crystal & case & functional & remark & result \\
\hline
Si(100) slab with HCl uptake of 1.7 molecules per square nanometre, built from the bare p(2×2) surface with buckled dimers & lateral cell area of 1.18 nm² & r2SCAN+rVV10 & - & ⟨q$_{Bader}$⟩, added H, CN_Si = 1 -0.66 e; mean H-Si bond distance for added H coordinated to 1 Si 1.490 Å \\
β-Si$_3$N$_4$(0001) bearing 6.0 NH$_2$ and 6.0 NH per nm², following the adsorption of 1.3 HF per nm² & lateral cell area of 1.50 nm² & r2SCAN+rVV10 & - & ⟨q$_{Bader}$⟩, added F, CN_Si = 1 -0.89 e; mean F-Si bond distance for added F coordinated to 1 Si 1.612 Å \\
initially bare wurtzite ZnO(10-10), after adsorbing 6.0 H per nm² & 1.34 nm² cell & r2SCAN+rVV10 & - & ⟨q$_{Bader}$⟩, added H, CN_O = 1 0.59 e; mean H-O bond distance for added H coordinated to 1 O 0.970 Å \\
initially clean anatase TiO$_2$(101) after adsorption of 1.7 HF/nm² & lateral cell area of 1.16 nm² & r2SCAN+rVV10 & - & ⟨q$_{Bader}$⟩, added H, CN_O = 1 0.63 e; mean H-O bond distance for added H coordinated to 1 O 0.963 Å \\
Si0.5Ge0.5(100)-(2×1), with one H on each dimer atom, after adsorbing 19.6 O per nm² & 1.23 nm² cell & r2SCAN+rVV10 & a rebuilt layer, which a real surface needn't reach; one random arrangement of the alloy & mean atoms-in-molecules (AIM) charge on added O attached to 2 Si and sitting more than 0.6 Å below the highest of them -1.69 e; avg. O-Si bond length (added O bonded to 2 Si, ≥1 of them over 0.6 Å above it) 1.626 Å \\
F-covered AlN(10-10) at a coverage of 4.3 F atoms/nm², starting from the clean surface & lateral cell area of 0.93 nm² & r2SCAN+rVV10 & a rebuilt layer, which a real surface needn't reach & ⟨q$_{Bader}$⟩, added F, CN_Al = 2 -0.95 e; mean F-Al bond distance for added F coordinated to 2 Al 1.801 Å \\
a rearranged form of amorphous SiO2 with F, after adsorbing 1.4 HF per nm² & 1.45 nm² cell & r2SCAN+rVV10 & a rebuilt layer, which a real surface needn't reach; one patch of a glass that a learned potential made & ⟨q$_{Bader}$⟩, added H, CN_O = 1 0.63 e; mean H-O bond distance for added H coordinated to 1 O 0.962 Å \\
hydroxylated (-111) surface of monoclinic HfO$_2$ (2.3 μ1-OH and 2.3 bridging OH per nm²) with 4.6 HCl per nm² adsorbed & lateral cell area of 1.31 nm² & r2SCAN+rVV10 & - & ⟨q$_{Bader}$⟩, added Cl, CN_Hf = 1 -0.71 e; mean Cl-Hf bond distance for added Cl coordinated to 1 Hf 2.548 Å \\
Cl-adsorbed Ru(0001) (θ = 11.9 Cl/nm², initially adsorbate-free surface) & lateral cell area of 0.76 nm² & r2SCAN+rVV10 & - & mean q$_{Bader}$ of added Cl (fcc hollow, bonded to 3 Ru) -0.38 e; average bond distance r(Cl–Ru) at the fcc adsorption site (added Cl coordinated by 3 Ru) 2.444 Å \\
initially uncovered monoclinic-phase ZrO$_2$ (-111) facet following adsorption of 10.5 HF per square nanometre & lateral cell area of 1.33 nm² & r2SCAN+rVV10 & a rebuilt layer, which a real surface needn't reach & ⟨q$_{Bader}$⟩, added F, CN_Zr = 1 -0.74 e; mean F-Zr bond distance for added F coordinated to 1 Zr 1.990 Å \\
HF/fluorinated In$_2$O$_3$(111) (bixbyite, 4.5 HF per nm² adsorbed on a surface with 3.4 bridging F per nm²) & lateral cell area of 1.78 nm² & r2SCAN+rVV10 & a rebuilt layer, which a real surface needn't reach & ⟨q$_{Bader}$⟩, added H, CN_O = 1 0.64 e; mean H-O bond distance for added H coordinated to 1 O 0.983 Å \\
OH-terminated a-InGaZnO$_4$ (rearranged) after substitution of Br for 1.7 OH per nm² & lateral cell area of 1.16 nm² & r2SCAN+rVV10 & one patch of a glass that a learned potential made & ⟨q$_{Bader}$⟩, added Br, CN_In = 1 -0.60 e; mean Br-In bond distance for added Br coordinated to 1 In 2.562 Å \\
rearranged OH-bearing amorphous Al$_2$O$_3$ surface at an adsorbed HF coverage of 7.2 nm⁻² & lateral cell area of 1.11 nm² & r2SCAN+rVV10 & a rebuilt layer, which a real surface needn't reach; one patch of a glass that a learned potential made & ⟨q$_{Bader}$⟩, added F, CN_Al = 1 -0.87 e; mean F-Al bond distance for added F coordinated to 1 Al 1.701 Å \\
initially bare Al(100), after adsorbing 3.1 H per nm² & 1.27 nm² cell & r2SCAN+rVV10 & - & ⟨q$_{Bader}$⟩, added H, CN_Al = 2 -0.85 e; mean H-Al bond distance for added H coordinated to 2 Al 1.754 Å \\
N-adsorbed Ir(111) (θ = 1.3 N/nm², initially adsorbate-free surface) & lateral cell area of 0.76 nm² & r2SCAN+rVV10 & - & mean Bader charge (added N bonded to 3 Ir, in an hcp hollow) -0.79 e; mean N-Ir bond length (added N bonded to 3 Ir, in an hcp hollow) 1.943 Å \\